When Sb$_{3}$GaSe$_{2}$S$_{2}$Te$_{2}$ (Cm) is calculated with r2SCAN+D3(BJ) (remark: doubtful), the conduction-band effective mass is 0.41 m₀.